Simulation summary

We ran r²SCAN, of the electrons alone, at long wavelengths on B3O2F5 (P21/c, no. 14) and found that its birefringence is 0.050 and its refractive index (RI) is 1.364.
When TaNbO5 (Cc, no. 9) is calculated with r²SCANh, of the electrons alone, at long wavelengths, the birefringence is 0.212 and the refractive index (RI) is 2.251.
We ran r²SCAN, of the electrons alone, at long wavelengths on LiBiTe2 (Fdd2, no. 43) and found that its birefringence is 1.306 and its refractive index (RI) is 4.691.
When Ac2BeO4 (P21/c, no. 14) is calculated with r²SCAN, of the electrons alone, at long wavelengths, the birefringence is 0.043 and the refractive index (RI) is 2.075.
When CsSn2I5 (Cmmm, no. 65) is calculated with r²SCAN, of the electrons alone, at long wavelengths, the birefringence is 0.631 and the refractive index (RI) is 2.889.
When KCaBrCl4 (Pnma) is calculated with HSEsol, of the electrons alone, at long wavelengths, the birefringence is 0.451 and the refractive index (RI) is 1.639.
When Sr2B6O11 (P2/c, no. 13) is calculated with r²SCAN, of the electrons alone, at long wavelengths, the birefringence is 0.079 and the refractive index (RI) is 1.522.
We ran r²SCAN, of the electrons alone, at long wavelengths on Mg2AlTaN4 (Pmn21) and found that its birefringence is 0.135 and its refractive index (RI) is 2.179.
We ran r²SCAN, of the electrons alone, at long wavelengths on Li4LuSc3C2O4 (R3m) and found that its birefringence is 1.186 and its refractive index (RI) is 3.038.
We ran r²SCANh, of the electrons alone, at long wavelengths on MgGa(CN2)2(OH) (Cc, no. 9) and found that its birefringence is 0.464 and its refractive index (RI) is 1.837.
We ran HSE06+D3, of the electrons alone, at long wavelengths on HfSi (F-43m, no. 216) and found that its birefringence is 0.000 and its refractive index (RI) is 4.193.
When BaTaNbO6 (P-3) is calculated with r²SCANh, of the electrons alone, at long wavelengths, the birefringence is 0.254 and the refractive index (RI) is 1.913.
When HfP2O7 (P21) is calculated with r²SCAN, of the electrons alone, at long wavelengths, the birefringence is 0.051 and the refractive index (RI) is 1.622.
When Sr4GeSiB4O14 (P1, no. 1) is calculated with r²SCAN, of the electrons alone, at long wavelengths, the birefringence is 0.038 and the refractive index (RI) is 1.712.
When Sc2Si4O11 (P-1) is calculated with r²SCAN, of the electrons alone, at long wavelengths, the birefringence is 0.066 and the refractive index (RI) is 1.748.
When NaGaTe2 (Cmc21, no. 36) is calculated with r²SCAN, of the electrons alone, at long wavelengths, the birefringence is 0.194 and the refractive index (RI) is 2.540.
When In2AlN3 (Cc) is calculated with r²SCANh, of the electrons alone, at long wavelengths, the birefringence is 0.024 and the refractive index (RI) is 2.423.
When Rb3NaLuTaO6 (C2, no. 5) is calculated with r²SCANh, of the electrons alone, at long wavelengths, the birefringence is 0.041 and the refractive index (RI) is 1.828.
We ran r²SCAN, of the electrons alone, at long wavelengths on Rb3K3BaHfNb6O21 (P1) and found that its birefringence is 0.076 and its refractive index (RI) is 2.197.
We ran HSE06, on the structure from r²SCAN+U, of the electrons alone, at long wavelengths on MgNiP2O7 (C2) and found that its birefringence is 0.022 and its refractive index (RI) is 1.688.
Experimentally, FeAl2O4 (hercynite, Fd-3m) has a refractive index of 1.835 (at 589 nm). When FeAl2O4 (I41/amd) is calculated with HSE06, on the structure from r²SCAN+U, of the electrons alone, at long wavelengths, the birefringence is 0.045 and the refractive index (RI) is 1.828.
When In2Ti2O7 (Fd-3m, no. 227) is calculated with r²SCANh, of the electrons alone, at long wavelengths, the birefringence is 0.000 and the refractive index (RI) is 2.360.
When BeAl2HfN4 (Pc, no. 7) is calculated with r²SCAN, of the electrons alone, at long wavelengths, the birefringence is 0.066 and the refractive index (RI) is 2.251.
Measurements on Sc2O3 (Ia-3) find a refractive index of 1.88 (at 550 nm). When C-type Sc2O3 is calculated with r²SCAN0, of the electrons alone, at long wavelengths, the birefringence is 0.000 and the refractive index (RI) is 1.939.